{"formula": "C18H40Cl2N2Si4(s)", "case": "molecular solid, P21/c, 2 f.u. per primitive cell", "xc": "rev-vdW-DF2", "closest approach of carbon and hydrogen atoms in different molecules [Å]": 2.87}